Computed values

DFT-PBEsol gives triclinic Nb9S8 (P1, #1) (on the lattice of V9S8) a computed energy gap of 0.0 eV.
DFT-HSE06 gives tetragonal MgZrPd2 (P4/mmm, #123) a computed energy gap of 0.0 eV.
DFT-PBEsol gives monoclinic Ca2Ti2SnO8 (C2/m, #12) (+3% uniaxial strain along [001], other dimensions held) a computed energy gap of 3.0 eV.
DFT-HSE06 gives tetragonal SrCaZn2Cl8 (I-4, #82) a computed energy gap of 6.0 eV.
r2SCANh+SOC predicts that antiperovskite Ba3SnO (Pm-3m, #221) has a computed energy gap of 0.6 eV.
LDA+U+SOC gives ZnGd3O (R-3m) a computed energy gap of 0.0 eV.
PBEsol+DMFT predicts that orthorhombic Tl2PdO2 (Immm, #71) has a computed energy gap of 0.6 eV.
HSE12 gives orthorhombic Ba4SrPbN2Bi2 (Cmmm, #65) a computed energy gap of 0.6 eV.
HSE06+D3 predicts that monoclinic As2Se3 (C2/m, #12) (-1% uniaxial strain along [010]) has a computed energy gap of 1.1 eV. In experiments on unstrained As2Se3 (amorphous), the optical gap is 1.76 eV (300 K, liquid quenched).
rVV10 gives triclinic C19Cr2Fe3O19Sb2 (P-1, #2) (-1% uniaxial strain along [010]) (remark: doubtful: the cell isn't fully relaxed) a computed energy gap of 1.5 eV.
ωB97X gives AsSe (P21/c) (at 6 GPa) a computed energy gap of 5.4 eV. As measured, AsSe (amorphous) at ambient pressure has an optical gap of 1.55 eV (298 K, photon energy where absorption coefficient is about 8 cm-1, optical transmission).
DFT-r2SCAN predicts that Y2CoNi4Si3 (P-4m2) (on the lattice of Y2CoNi4Ge3) has a computed energy gap of 0.0 eV.
M06-2X predicts that orthorhombic Cu2HgSnTe4 (Aem2, #39) has a computed energy gap of 2.9 eV.
DFT-PBEsol predicts that trigonal CoPd2CuSn4 (P3m1, #156) has a computed energy gap of 0.0 eV.
DFT-HSE06 gives tetragonal Tl3MnCl5 (I4/mcm, #140) a computed energy gap of 4.1 eV.
RS-DDH gives trigonal FeC6Ge2N6 (P-3, #147) (on the lattice of FeC6Sn2N6) a computed energy gap of 5.9 eV.
evGW0@r2SCAN predicts that monoclinic C7H4BrNS (P21, #4) (at 1.5 GPa) has a computed energy gap of 4.5 eV.
WC predicts that rhombohedral ErCuO3 (R-3c, #167) (remark: not the ground state) has a computed energy gap of 0.0 eV.
DFT-PBEsol gives Hf3Ga3Al2 (Pmmm) a computed energy gap of 0.0 eV.
DD-r2SCANH gives triclinic C2H6N10S2 (P-1, #2) a computed energy gap of 4.7 eV.
DFT-r2SCAN predicts that monoclinic In2Ti2O7 (C2/m, #12) has a computed energy gap of 3.8 eV.
HSE12 gives tetragonal NaPb2GaO4 (I-42m, #121) (on the lattice of NaCd2GaO4) a computed energy gap of 1.8 eV.
DFT-r2SCAN predicts that CsCl-type HfRu (+3% uniaxial strain along [111], other dimensions held) has a computed energy gap of 0.0 eV.
PBEsol+SOC gives V2AlB2 (Cmmm) a computed energy gap of 0.0 eV.